PET-OMat-S+D3(BJ) (machine-learned potential) gives orthorhombic OsBiSb (space group Pmn2$_{1}$) (remark: without LO-TO splitting) a highest-frequency Γ mode without LO–TO splitting of 231 cm-1.

PBEsol+D3 gives orthorhombic PbHg$_{2}$ZnTe$_{4}$ (space group Pmm2) a directionally averaged hole effective mass (harmonic mean) of 0.648 mₑ.

SOGGA gives tetragonal CsSrH$_{2}$F (space group P4/mmm) a min. optical phonon freq. at Γ (imag. as negative) of 32.60 cm-1, a mean electronic dielectric constant ε$_{∞}$ of 3.073, a long-wavelength refractive index n$_{∞}$ averaged over polarisation directions of 1.753 and a birefringence (n$_{e}$ − n$_{o}$) of -0.016.

SevenNet-l3i5 (machine-learned potential) predicts that orthorhombic V$_{2}$Ru$_{2}$Pt$_{3}$Au (space group Fmmm) has a ΔH$_{f}$ of -0.2 eV per atom.

HSE06 gives cubic Si$_{4}$C$_{3}$Ge (space group P-43m) (+1% biaxial strain in the (001) plane, other dimensions held) a calculated bandgap energy of 0.0 eV.

LDA predicts that orthorhombic ordered In$_{0.75}$Ga$_{0.25}$Se (space group Cmcm) has a mean atomic volume of 25 Å³/atom.

PBEsol predicts that Rb2TaSI5 (space group I4mm) (remark: doubtful) has a CBM effective mass of 0.69 mₑ.

r²SCAN predicts that hexagonal HfTi$_{2}$ (space group P6/mmm) has a crystal density of 8.039 g/cm^3, a mean nearest-neighbor separation of 2.796 Å, a unit-cell edge length a of 4.691 Å, a unit cell dimension c of 2.972 Å and an average distance from the Ti site to its 11 nearest neighbors of 2.964 Å.

optPBE-vdW gives full-Heusler MnPd$_{2}$Ge a ΔH$_{f}$ of -0.3 eV per atom.

PBEsol predicts that monoclinic Y$_{4}$CNS$_{2}$ (space group P2/m) has an elastic Debye temperature θ$_{D}$ of 506.7 K.

r2SCAN+D4 predicts that tetragonal Be$_{2}$CdZnTe$_{4}$ (space group I-4) has a CBM effective mass of 0.35 mₑ.

r²SCAN gives Ag4S3O3 (space group P1) (-1% biaxial strain in the (100) plane) a calculated smallest valence-to-conduction band gap at the same k-point of 0.337 eV.

PBEsol predicts that tetragonal ordered AlP$_{0.8}$As$_{0.2}$ (space group I-4m2) (remark: without LO-TO splitting) has a highest-frequency Γ mode without LO–TO splitting of 466 cm-1.

SevenNet-0 (machine-learned potential) gives trigonal TlGa$_{3}$Al$_{2}$Sb$_{6}$ (space group P3m1) a min. optical phonon freq. at Γ (imag. as negative) of 18.83 cm-1.

r²SCAN gives rhombohedral ordered MgSe$_{0.5}$Te$_{0.5}$ (space group R-3m) (+1% uniaxial strain along [1-100], other dimensions held) a mean nearest-neighbor separation of 2.829 Å, a shortest bond length from Se to its first coordination sphere of 2.797 Å and a distance from Se to its farthest first-shell neighbor of 2.817 Å.

MACE-MPA-0 (machine-learned potential) gives Sc2Ni2Zn (space group Immm) a mean atomic volume of 16 Å³/atom.

PET-OMAD-S (machine-learned potential) predicts that InGa3Al2P6 (space group Pmm2) has a ΔH$_{f}$ of -0.4 eV per atom.

LDA predicts that monoclinic V$_{3}$GaO$_{8}$ (space group Cm) has a net magnetic moment μ of 0.2 Bohr magnetons per atom.

MACE-MPA-0 (machine-learned potential) predicts that monoclinic LiAg$_{2}$In$_{3}$O$_{6}$ (space group C2/m) has a min. optical phonon freq. at Γ (imag. as negative) of 53.81 cm-1.

r²SCAN predicts that tetragonal YScIn$_{2}$N$_{4}$ (space group P4mm) (-1% uniaxial strain along [001]) has a ΔE vs. the undeformed cell of 0.989 meV per atom and a σ (uniaxial, tension positive) of -2.403 GPa.

MACE-MPA-0 (machine-learned potential) predicts that TiPdAl (space group P-62m) has a K$_{0}$ of 129 GPa.

r²SCAN gives TiSn (space group P6/mmm) a mean atomic volume of 23 Å³/atom.

PET-OMAD-S (machine-learned potential) gives tetragonal Mg$_{2}$AuIn (space group P4/mmm) an elastic constant C$_{44}$ of 29.58 GPa, a Poisson's ratio from the Hill-averaged bulk and shear moduli of 0.342, a longitudinal sound velocity v$_{l}$ (polycrystalline) of 3.489 km/s, a transverse wave speed c$_{T}$ in a polycrystalline solid of 1.710 km/s and an elastic Debye temperature θ$_{D}$ of 213.4 K.

r²SCAN gives LaIr2SiAs (space group I4mm) a crystal density of 11.54 g/cm^3, a mean nearest-neighbor separation of 2.570 Å, a unit-cell edge length a of 4.137 Å, a unit cell dimension c of 10.53 Å and an average distance from the Ir site to its 4 nearest neighbors of 2.464 Å.

BLYP gives Pb3Si (space group Pmma) a K$_{0}$ of 25 GPa.

r²SCAN gives tetragonal Ta$_{3}$PdZn$_{2}$ (space group P4/mmm) a mean atomic volume of 16 Å³/atom.

SevenNet-0 (machine-learned potential) predicts that tetragonal TaTi$_{3}$C$_{2}$N$_{2}$ (space group P4/mmm) has a min. optical phonon freq. at Γ (imag. as negative) of 118.1 cm-1.

r²SCAN predicts that trigonal MgHg$_{2}$Zn$_{3}$S$_{6}$ (space group P3m1) (remark: without LO-TO splitting) has a highest-frequency Γ mode without LO–TO splitting of 388 cm-1.

r2SCAN+D4 gives triclinic Ag$_{2}$Zn$_{2}$AlGaTe$_{6}$ (space group P1) a mean atomic volume of 30 Å³/atom.

r²SCAN predicts that tetragonal Sc$_{2}$Ag$_{3}$ (space group I4/mmm) (at 10 GPa) (remark: without LO-TO splitting) has a highest-frequency Γ mode without LO–TO splitting of 260 cm-1.

rVV10 gives orthorhombic VIn$_{3}$O$_{4}$Cl$_{4}$ (space group Fmm2) (remark: doubtful: the gap is so narrow that the bands may be inverted) a directionally averaged hole effective mass (harmonic mean) of 2.818 mₑ.

HSE06 predicts that triclinic Ag$_{2}$AlAsS$_{4}$ (space group P1) (+2.4% biaxial strain in the (001) plane) has a calculated smallest valence-to-conduction band gap at the same k-point of 2.142 eV.